Calculated properties

Cu(cyclo[CH2CH2CHCHCH2CHCHCH])(hfac) adsorbed on Al-terminated θ-CuAl2(001) (hfac: hexafluoroacetylacetonate) was studied in rev-vdW-DF2 (remark: a pose with a barely broken bond is lower; some starts fell apart, so it may be short-lived), where its shortest Cu-Al distance (adsorbate Cu, surface Al) equals 2.46 Å, its shortest C-Al distance (adsorbate C, surface Al) equals 2.10 Å, its shortest O-Al distance (adsorbate O, surface Al) equals 1.80 Å, its max. Cu-C bond length (adsorbate) equals 2.33 Å, its longest intra-adsorbate C-C bond length equals 1.54 Å and its max. O-C bond length (adsorbate) equals 1.42 Å.